Computed values

## a regular Si-Si bond near the interface of SiO2 on Si0.75Ge0.25(001) strained to Si, 1.6 Å into the Si0.75Ge0.25 from interface 1, total charge 0, reaction: Si-Si + NH3 → Si-NH2 + H-Si
r²SCAN+rVV10 results
remark: one path at one site in one model; the start differs between HSE06 and r2SCAN; not checked against measurements
Ea (forward): 2.37 eV
energy of reaction (final minus initial state): 0.68 eV

## C dangling bond (backed by three Si, a C adatom on the hollow site) near the interface of SiO2 on the polar faces of 4H-SiC (model 4), 0.5 Å into the amorphous SiO2 from interface 1, the Si face, (0001), of 4H-SiC against SiO2, total charge 0, reaction: C• + H2 → C-H + H
HISS results
remark: one path at one site in one model; the released atom ends up bonded, not free; the same calculation in HSE06 missed its lab check
Ea (forward): 0.51 eV
activation energy of the reverse reaction: 3.05 eV
energy of reaction (final minus initial state): -2.54 eV

## dangling bond of Si3≡Si• type near the Si(001)/SiO2 interface (model 3), 0.8 Å into the Si from interface 2, total charge +1, reaction: Si-H + H on an anion → bare Si + H2
HSE06 results
remark: one path at one site in one model; the H2 is bound to the site; the reactants have a lower arrangement; this method missed its lab check
Ea (forward): 0.29 eV
energy of reaction (final minus initial state): 0.04 eV

## an O vacancy near the interface of HfO2/SiO2 on Si0.75Ge0.25(001) strained to Si, 0.7 Å into the amorphous SiO2 from interface 1, the upper (001) face of Si0.75Ge0.25 against SiO2, total charge 0, reaction: Si-Si + H2 → Si-H + H-Si
r²SCAN+rVV10 results
remark: one path at one site in one model; the reactants have a lower arrangement; not checked against measurements
Ea (forward): 1.12 eV
energy of reaction (final minus initial state): -1.22 eV

## O vacancy near the amorphous SiO2/amorphous InGaZnO4 interface, 2.2 Å into the amorphous InGaZnO4 from interface 2, total charge 0, reaction: the O vacancy + H2 → 2 H on its cations
RPBE results
remark: one path at one site in one model; an end point may not be fully relaxed; not checked against measurements
Ea (forward): 1.05 eV

## a Si dangling bond (backed by three Si) near the interface of Al2O3 on Si(001), 0.5 Å into the Si from interface 2, the lower (001) face of Si against Al2O3, total charge 0, reaction: Si• + HF → Si-F + H
RPBE results
remark: one path at one site in one model; the released atom ends up bonded, not free; an end point may not be fully relaxed; more than one step, with one saddle converged; not checked against measurements
Ea (forward): 0.23 eV